DFT results

- Ag3AlAu [Cm]: DFT-PBEsol computed band-gap energy 0.00 eV
- ordered ZnSe0.5Te0.5 [Pmc21]: DFT-HSE06 computed band-gap energy 2.20 eV; vs experiment: ZnSe0.5Te0.5 (alloy, F-43m): band gap 2.3 eV